Calculated properties

Calculations on C35H33NO4S (space group P1) with r²SCAN+rVV10 yield an E_above_hull of 189 meV per atom, a cohesive energy of the solid of 5.05 eV atom⁻¹ and a density ρ of 1.35 g/cc.
With r²SCAN+U, we obtain for triclinic Zn2Co3O8 (space group P-1) a second-order elastic constant C45 of -3.1 GPa, a second-order elastic constant C46 of 6.3 GPa and a second-order elastic constant C56 of 30.6 GPa.
Calculations on tetragonal La2YPt4Ge3 (space group P-4m2) with DFT-r2SCAN yield an average Bader volume per La atom of 21.7 Å³, an average Bader volume per Y atom of 15.0 Å³, an average Bader volume per Pt atom of 24.5 Å³ and an average Bader volume per Ge atom of 17.6 Å³.
With DFT-r2SCAN, we obtain for orthorhombic iron palladium (space group Pmma) an electron occupation of the 3d subshell per iron atom of 6.5, an occupied Fe 3d band centre relative to E_F of -3.42 eV, an electron occupation of the 4d subshell per palladium atom of 9.3 and an occupied Pd 4d band centre relative to E_F of -3.56 eV.
With r²SCAN+rVV10 shifted to the HSE06 gap, we obtain for RbSr2US5 (space group Immm) a refractive index for 589 nm light polarised parallel to the a-axis of 2.45, a n (E ∥ b, λ = 589 nm) of 2.47 and a refractive index at 589 nm for light polarized along c of 2.54.
With DFT-HSE06, we obtain for orthorhombic Li2AgTcF8 (space group Cmmm) a calculated smallest direct band-gap energy E_g,dir of 2.21 eV.
With DFT-r2SCAN, we obtain for Y4Zn2GaAl (space group R-3m) an average Bader volume per Y atom of 17.6 Å³, an average Bader volume per Zn atom of 25.8 Å³, an average Bader volume per Ga atom of 30.9 Å³ and an average Bader volume per Al atom of 30.2 Å³.
Calculations on Sc2Rh2Ga (space group Immm) with DFT-r2SCAN (remark: metallic, and in good metals electrons carry most of the heat) yield a bulk-to-shear modulus ratio of 3.55, a longitudinal wave speed c_L of 5.15 km/s, a S-wave velocity V_S of 2.33 km/s, an average sound speed v_avg of 2.63 km/s, a Θ_D of 302 K and a minimum lattice thermal conductivity of 0.81 W/m-K.